Relaxed structures from a DFT study of Cu on Al's site at the Al core of the 90° Shockley partial in AlAs (F-43m)

They can include metastable forms and reference structures, such as a clean host or a free molecule. Learned potentials proposed many of the starting structures, and made any amorphous part.

The defect in the dipole's cell (Al287As288Cu, charge -2), relaxed in r2SCAN:
576
Lattice="19.6482 -19.728 0.0167 22.0094 19.728 -0.0284 0 0 16.0645" pbc="T T T"
As 10.99 -10.275 0.017
As 17.98 -10.273 0.01
As 24.901 -10.25 0.006
Al 20.305 -9.451 0.011
Al 27.207 -9.435 0.006
As 20.344 -6.987 0.019
As 27.229 -6.985 0.019
Al 22.666 -6.154 0.02
Al 29.543 -6.198 0.036
Al 8.618 -6.15 0.021
Al 15.712 -6.148 0.007
As 8.531 -3.698 0.029
As 15.839 -3.687 0.004
As 22.798 -3.692 0.024
As 29.604 -3.739 0.033
Al 18.204 -2.869 0.02
Al 25.13 -2.858 0.026
As 18.552 -0.424 0.008
Al 20.888 0.418 0.018
As 21.184 2.872 0.015
As 14.397 3.021 0.006
Al 23.52 3.705 0.019
Al 16.681 3.763 0.018
As 30.647 6.122 0.014
As 16.751 6.203 0.019
As 23.631 6.167 0.011
Al 12.152 7.003 0
Al 19.047 7.008 0.012
Al 25.965 6.979 0.015
Al 32.989 6.96 -0.006
As 12.149 9.439 0.007
As 25.998 9.446 0.002
As 19.068 9.459 0.008
Al 14.464 10.202 0.016
Al 21.368 10.29 -0.001
Al 28.327 10.269 0.006
As 14.448 12.634 0.033
As 28.302 12.736 -0.01
As 21.331 12.75 -0.013
Al 16.727 13.487 -0.02
Al 23.64 13.576 -0.017
Al 7.929 0.404 0.117
Al 30.636 3.639 0.061
Al 31.933 -3.025 0.165
Al 13.965 0.625 0.286
As 32.487 -0.62 0.552
Al 11.662 0.642 1.415
As 34.788 -0.624 1.688
As 12.259 -3.584 1.875
As 10.963 2.961 1.944
As 22.032 19.313 1.938
As 16.984 -16.852 1.999
Al 19.298 -16.024 2.001
As 19.18 -13.563 2.01
As 26.061 -13.514 1.997
Al 14.474 -12.772 2.014
Al 21.492 -12.74 2.008
As 14.476 -10.283 2.012
As 21.458 -10.277 2.016
As 28.33 -10.253 2.014
Al 16.812 -9.451 2.02
Al 30.642 -9.493 2.028
Al 9.83 -9.42 2.034
Al 23.765 -9.438 2.019
As 30.632 -7.063 2.041
As 16.855 -6.977 2.029
As 23.8 -6.98 2.025
As 9.845 -6.926 2.027
Al 19.196 -6.158 2.028
Al 26.11 -6.151 2.028
Al 12.191 -6.072 1.961
As 5.036 -3.679 2.02
As 19.331 -3.694 2.037
As 26.224 -3.695 2.034
Al 35.143 -3.05 1.98
Al 21.68 -2.857 2.033
Al 14.698 -2.821 2.003
As 22.032 -0.407 2.022
As 28.858 -0.44 2.028
Al 4.647 0.42 2.042
Al 24.414 0.416 2.006
Al 39.336 0.419 1.957
As 4.227 2.867 1.995
As 17.76 2.868 2.023
As 24.693 2.873 2.014
Al 34.178 3.563 1.998
Al 20.064 3.704 2.027
Al 27.07 3.658 2.033
Al 6.481 3.767 1.968
Al 13.231 3.811 1.992
As 27.141 6.137 2.015
As 34.151 6.071 1.99
As 13.294 6.244 2.021
As 20.174 6.164 2.019
Al 29.489 6.946 2.042
Al 8.704 7.039 1.979
Al 15.604 6.996 2.027
Al 22.486 6.997 2.019
As 15.613 9.436 2.034
As 29.514 9.436 2.014
As 22.52 9.461 2.009
Al 17.907 10.263 2.016
Al 24.839 10.286 2.007
As 17.868 12.715 2.008
As 24.811 12.752 1.996
Al 20.158 13.558 1.994
Al 27.134 13.585 1.999
As 20.046 16.015 1.975
Al 22.334 16.855 1.97
Al 32.948 -6.348 2.073
Al 28.547 -2.892 2.057
Al 7.36 -2.807 2.062
As 15.259 -0.426 2.088
Al 17.532 0.406 2.055
As 31.752 2.799 2.087
As 32.92 -3.949 2.156
As 7.009 -0.362 2.218
Al 31.153 0.392 2.31
As 11.787 -0.39 3.7
Al 11.192 -2.765 3.939
As 38.108 -0.415 3.903
Al 35.636 0.342 3.873
As 20.443 -16.853 4.015
Al 22.742 -16.02 4.022
As 15.67 -13.589 4.016
As 22.634 -13.561 4.021
Al 17.998 -12.754 4.018
Al 24.93 -12.722 4.022
As 10.993 -10.295 4.032
As 17.979 -10.285 4.023
As 24.897 -10.267 4.026
Al 20.303 -9.457 4.025
Al 13.313 -9.414 4.015
Al 27.197 -9.441 4.024
As 20.347 -6.993 4.031
As 27.214 -6.998 4.036
As 13.335 -6.92 4.001
Al 22.668 -6.152 4.034
Al 29.522 -6.21 4.047
Al 15.694 -6.128 4.037
Al 8.684 -6.022 4.033
As 36.275 -3.757 4.03
As 22.804 -3.693 4.037
As 8.714 -3.504 4.039
Al 3.793 -2.878 4.015
Al 18.178 -2.856 4.041
As 3.437 -0.427 3.992
As 25.483 -0.409 4.043
Al 1.12 0.418 3.982
Al 20.9 0.417 4.05
As 35.425 2.812 3.985
As 14.319 2.865 3.98
As 21.201 2.872 4.029
As 7.56 3.024 3.997
Al 16.617 3.686 4.022
Al 23.538 3.702 4.025
Al 37.767 3.664 3.973
Al 9.856 3.805 3.968
As 16.719 6.145 4.03
As 9.853 6.249 3.974
As 23.646 6.17 4.019
Al 32.988 6.935 4.012
Al 12.151 7.032 4.022
Al 19.022 6.973 4.025
Al 25.98 6.992 4.018
As 19.052 9.43 4.018
As 12.148 9.466 4.026
As 26.021 9.467 4.01
Al 14.464 10.221 4.049
Al 21.353 10.27 4.015
Al 28.355 10.308 4.015
As 21.314 12.729 4.002
As 28.361 12.797 4.002
Al 16.713 13.519 4.02
Al 23.619 13.557 3.999
As 23.499 16.014 3.983
Al 18.873 16.869 3.97
As 29.558 -3.78 4.073
As 15.794 -3.659 4.054
Al 31.84 -2.961 4.132
Al 25.135 -2.853 4.052
As 32.279 -0.621 4.114
As 18.555 -0.412 4.105
Al 14.08 0.391 4.063
As 28.213 2.829 4.06
Al 30.619 3.59 4.125
As 30.649 6.088 4.066
As 14.445 12.649 4.076
Al 27.872 0.357 4.154
Al 8.043 0.627 4.279
Al 10.356 0.618 5.392
Al 39.29 0.407 5.92
As 10.978 2.948 5.944
As 16.954 -16.86 6.015
Al 19.274 -16.031 6.024
As 19.168 -13.568 6.029
As 26.062 -13.515 6.041
Al 14.497 -12.748 6.025
Al 21.483 -12.742 6.032
As 14.484 -10.267 6.021
As 21.451 -10.279 6.035
As 28.338 -10.251 6.027
Al 16.819 -9.45 6.03
Al 30.646 -9.468 6.047
Al 9.827 -9.421 6.036
Al 23.759 -9.439 6.034
As 16.861 -6.984 6.034
As 23.795 -6.983 6.042
As 9.839 -6.925 6.035
Al 19.198 -6.164 6.038
Al 26.106 -6.151 6.044
Al 12.182 -6.068 6.027
As 5.008 -3.709 6.013
As 19.326 -3.705 6.041
As 12.238 -3.578 6.034
Al 21.669 -2.867 6.04
Al 35.133 -2.908 6.036
Al 7.319 -2.813 6.024
As 34.889 -0.457 6.024
Al 4.473 0.409 6.036
Al 24.331 0.423 6.033
As 4.218 2.874 6.014
As 17.735 2.859 6.035
As 24.668 2.879 6.041
Al 34.238 3.628 6.031
Al 13.263 3.735 5.994
Al 20.053 3.687 6.032
Al 27.036 3.692 6.044
Al 6.486 3.762 6.032
As 34.186 6.114 6.017
As 13.288 6.186 6.012
As 20.168 6.151 6.03
As 27.125 6.163 6.034
Al 8.709 7.034 5.988
Al 15.591 6.975 6.038
Al 22.483 6.983 6.026
As 22.516 9.447 6.02
As 29.509 9.447 6.027
Al 17.906 10.245 6.026
Al 24.834 10.271 6.017
As 17.872 12.693 6.015
As 24.8 12.733 6.004
Al 20.153 13.557 6.007
Al 27.119 13.564 6.002
As 20.035 16.017 5.981
Al 22.322 16.856 5.987
As 22.003 19.315 5.959
As 30.643 -7.034 6.056
Al 32.944 -6.259 6.094
As 32.912 -3.832 6.147
As 26.224 -3.704 6.058
Al 14.647 -2.796 6.079
Al 28.523 -2.803 6.065
As 29.107 -0.452 6.085
As 6.742 -0.416 6.079
As 21.996 -0.418 6.055
Al 17.347 0.414 6.099
As 31.904 2.758 6.134
Al 29.475 6.961 6.052
As 15.609 9.419 6.052
As 14.958 -0.348 6.221
Al 32.469 0.318 6.291
As 10.183 -0.407 7.67
Al 10.821 -2.779 7.942
Al 27.779 0.368 7.91
Al 36.018 0.404 7.942
Al 9.866 3.789 7.942
As 20.446 -16.855 8.032
Al 22.751 -16.029 8.046
As 15.682 -13.559 8.038
As 22.638 -13.565 8.039
Al 18.007 -12.738 8.041
Al 24.928 -12.702 8.044
As 10.985 -10.29 8.045
As 17.978 -10.273 8.043
As 24.899 -10.25 8.043
Al 20.301 -9.452 8.044
Al 13.314 -9.435 8.033
Al 27.205 -9.436 8.036
As 13.353 -6.953 8.021
As 27.227 -6.989 8.049
Al 15.706 -6.151 8.044
Al 22.657 -6.158 8.048
Al 8.607 -6.133 8.042
As 36.291 -3.797 8.013
As 8.511 -3.678 8.043
Al 3.811 -2.869 8.028
Al 25.096 -2.856 8.04
As 25.412 -0.41 8.048
As 38.319 -0.434 7.999
Al 1.11 0.413 8.025
Al 20.851 0.416 8.049
As 28.186 2.832 8.044
As 35.48 2.834 8.036
As 7.629 2.869 7.996
As 21.174 2.867 8.049
As 14.393 3.004 8.027
Al 16.677 3.749 8.044
Al 23.513 3.701 8.044
Al 37.796 3.705 8.01
As 9.848 6.231 7.986
As 16.749 6.191 8.045
As 23.626 6.164 8.041
Al 32.976 6.94 8.02
Al 12.155 7.003 8.015
Al 19.046 6.998 8.039
Al 25.96 6.98 8.042
As 12.152 9.44 8.023
As 19.065 9.449 8.035
As 25.995 9.446 8.031
Al 21.365 10.279 8.027
Al 28.325 10.266 8.034
As 21.323 12.738 8.014
As 28.298 12.732 8.017
Al 16.723 13.491 8.023
Al 23.629 13.563 8.012
As 23.513 16.021 7.993
Al 18.894 16.829 8.006
As 20.336 -6.991 8.05
Al 29.536 -6.195 8.063
As 15.827 -3.69 8.051
As 22.774 -3.7 8.055
As 29.589 -3.749 8.067
Al 18.191 -2.875 8.055
As 3.437 -0.423 8.073
As 18.514 -0.428 8.075
Al 7.883 0.382 8.072
Al 30.595 3.574 8.09
As 30.64 6.077 8.054
Al 14.457 10.23 8.056
As 14.433 12.672 8.087
Al 31.903 -3.023 8.217
Al 13.912 0.613 8.315
As 32.415 -0.615 8.684
Al 11.559 0.65 9.384
As 34.731 -0.613 9.761
As 12.224 -3.55 9.923
As 10.973 2.99 9.942
As 16.994 -16.844 10.035
Al 19.306 -16.019 10.044
As 19.182 -13.559 10.046
As 26.075 -13.541 10.031
Al 14.471 -12.771 10.045
Al 21.494 -12.74 10.048
As 14.47 -10.284 10.046
As 21.454 -10.279 10.05
As 28.336 -10.262 10.037
Al 30.654 -9.51 10.049
As 9.839 -6.927 10.044
Al 12.176 -6.05 9.998
As 5.022 -3.692 10.04
Al 35.147 -3.034 10.024
Al 14.668 -2.825 10.043
As 28.759 -0.456 9.991
Al 4.679 0.398 10.042
Al 24.286 0.434 10.036
Al 39.379 0.433 10.006
As 4.266 2.856 10.02
Al 34.185 3.571 10.032
Al 6.545 3.729 10.015
Al 13.235 3.826 9.998
As 34.141 6.073 10.025
As 13.297 6.256 10.042
Al 8.71 7.029 9.995
Al 15.607 6.995 10.05
Al 22.477 6.99 10.048
As 29.511 9.432 10.042
As 22.515 9.452 10.039
Al 17.913 10.254 10.045
Al 24.832 10.28 10.037
As 17.877 12.704 10.038
As 24.805 12.743 10.024
Al 20.165 13.547 10.027
Al 27.125 13.578 10.025
As 20.059 16.003 10.01
Al 22.344 16.847 10.008
As 22.046 19.305 10.023
Al 16.808 -9.454 10.052
Al 9.826 -9.419 10.054
Al 23.761 -9.445 10.053
As 30.644 -7.083 10.053
As 16.848 -6.983 10.063
As 23.787 -6.989 10.055
Al 32.938 -6.302 10.138
Al 19.188 -6.166 10.06
Al 26.097 -6.169 10.052
As 19.311 -3.703 10.073
As 26.184 -3.713 10.051
Al 21.652 -2.866 10.061
Al 28.497 -2.915 10.059
Al 7.327 -2.774 10.065
As 21.946 -0.412 10.071
Al 17.448 0.4 10.116
As 17.735 2.856 10.062
As 24.664 2.881 10.057
Al 20.046 3.692 10.062
Al 27.041 3.679 10.051
As 20.165 6.153 10.051
As 27.126 6.151 10.053
Al 29.481 6.941 10.063
As 15.617 9.436 10.058
As 15.137 -0.415 10.178
As 7.031 -0.347 10.21
As 31.747 2.762 10.151
As 32.894 -3.873 10.253
Al 31.022 0.386 10.429
As 11.45 -0.305 11.757
As 38.148 -0.421 11.932
Al 35.755 0.409 11.857
As 20.474 -16.853 12.047
Al 22.78 -16.035 12.042
As 15.679 -13.569 12.048
Al 24.941 -12.743 12.049
Al 13.309 -9.407 12.045
As 13.329 -6.912 12.03
As 29.481 -3.915 12.049
As 36.296 -3.768 12.05
As 8.675 -3.55 12.039
Al 3.817 -2.876 12.043
Al 11.099 -2.751 11.974
As 3.514 -0.422 12.039
Al 1.187 0.423 12.033
Al 27.687 0.405 11.978
As 14.273 2.878 12.014
As 35.46 2.854 12.014
As 7.685 2.957 12.008
Al 37.801 3.694 12.005
Al 9.893 3.853 11.969
As 9.873 6.283 12.002
Al 32.984 6.949 12.04
As 26.013 9.469 12.045
Al 21.355 10.264 12.048
Al 28.347 10.304 12.042
As 21.324 12.725 12.035
As 28.35 12.787 12.028
Al 16.73 13.506 12.049
Al 23.629 13.556 12.031
As 23.52 16.015 12.018
Al 18.893 16.853 12
As 22.644 -13.574 12.052
Al 18.007 -12.745 12.051
As 10.987 -10.285 12.06
As 17.98 -10.281 12.055
As 24.889 -10.291 12.057
Al 20.303 -9.458 12.057
Al 27.188 -9.481 12.051
As 20.341 -6.997 12.062
As 27.183 -7.045 12.06
Al 29.501 -6.329 12.062
Al 22.658 -6.161 12.061
Al 15.69 -6.129 12.07
Al 8.673 -6.046 12.051
As 15.783 -3.662 12.088
As 22.778 -3.703 12.065
Al 18.167 -2.863 12.08
Al 25.098 -2.872 12.058
As 18.515 -0.416 12.146
As 25.371 -0.416 12.052
Al 13.877 0.43 12.121
Al 20.859 0.419 12.102
As 28.197 2.838 12.08
As 21.183 2.871 12.069
Al 16.593 3.676 12.059
Al 23.516 3.711 12.062
As 16.709 6.135 12.059
As 30.64 6.1 12.097
As 23.634 6.175 12.057
Al 12.169 7.044 12.051
Al 19.015 6.964 12.058
Al 25.968 6.997 12.055
As 19.053 9.421 12.05
As 12.158 9.473 12.059
Al 14.475 10.215 12.074
As 14.46 12.644 12.101
Cu 7.948 0.638 12.211
Al 30.616 3.611 12.152
Al 31.702 -3.049 12.252
As 31.174 -0.63 12.758
Al 10.151 0.687 13.61
As 28.894 -0.61 13.853
As 34.846 -0.482 13.887
As 16.974 -16.853 14.043
Al 19.297 -16.031 14.049
As 14.49 -10.255 14.049
As 5.036 -3.697 14.047
As 12.219 -3.565 14.045
Al 35.134 -2.944 14.037
Al 4.686 0.422 14.008
Al 39.324 0.419 13.955
As 4.283 2.871 14.029
As 10.927 2.982 13.998
Al 6.566 3.736 14.014
Al 13.246 3.727 14.047
As 34.197 6.154 14.044
Al 8.717 7.032 14.023
As 17.885 12.686 14.045
As 24.809 12.742 14.041
Al 20.165 13.554 14.038
Al 27.132 13.57 14.035
As 20.056 16.017 14.013
Al 22.345 16.857 14.018
As 22.038 19.316 13.989
As 19.173 -13.568 14.06
As 26.082 -13.536 14.065
Al 14.511 -12.73 14.057
Al 21.489 -12.749 14.059
As 21.447 -10.287 14.066
As 28.34 -10.256 14.063
Al 23.754 -9.454 14.062
Al 30.651 -9.486 14.086
Al 9.827 -9.417 14.069
Al 16.825 -9.445 14.063
As 30.642 -7.053 14.093
As 16.866 -6.981 14.063
As 23.776 -7 14.071
As 9.835 -6.926 14.065
Al 32.95 -6.301 14.117
Al 19.203 -6.164 14.071
Al 26.087 -6.2 14.072
Al 12.176 -6.062 14.054
As 19.333 -3.706 14.073
As 26.157 -3.75 14.075
Al 28.474 -3.029 14.055
Al 7.369 -2.853 14.056
Al 21.674 -2.867 14.079
Al 14.633 -2.795 14.108
As 7.045 -0.422 14.082
As 22.009 -0.418 14.088
Al 17.313 0.417 14.126
Al 24.336 0.437 14.079
As 17.719 2.86 14.07
As 24.664 2.887 14.072
Al 20.041 3.69 14.071
Al 27.025 3.697 14.067
Al 34.276 3.684 14.059
As 13.273 6.181 14.055
As 20.162 6.154 14.068
As 27.124 6.164 14.066
Al 15.586 6.959 14.07
Al 22.478 6.988 14.065
Al 29.469 6.979 14.08
As 15.613 9.402 14.075
As 22.517 9.452 14.057
As 29.505 9.458 14.057
Al 17.909 10.236 14.057
Al 24.837 10.277 14.054
As 32.918 -3.869 14.17
As 14.901 -0.339 14.222
As 31.943 2.828 14.16
Al 32.617 0.437 14.399
As 10.209 -0.416 15.831
Al 35.967 0.383 15.874
Al 22.769 -16.034 16.049
As 13.361 -6.952 16.041
As 36.293 -3.797 16.025
Al 10.841 -2.811 15.987
As 3.559 -0.4 16.047
As 25.553 -0.411 16.022
As 38.283 -0.434 15.986
Al 1.178 0.417 16.032
Al 27.949 0.413 16.022
As 35.477 2.824 16.048
As 28.238 2.861 16.048
Al 37.799 3.696 16.036
Al 9.855 3.807 16.027
As 9.843 6.243 16.037
As 23.535 16.038 16.031
Al 18.894 16.831 16.021
As 20.464 -16.856 16.055
As 15.682 -13.564 16.068
As 22.646 -13.569 16.064
Al 18.009 -12.74 16.071
Al 24.933 -12.701 16.057
Al 13.322 -9.431 16.063
Al 3.843 -2.86 16.059
As 7.621 2.876 16.058
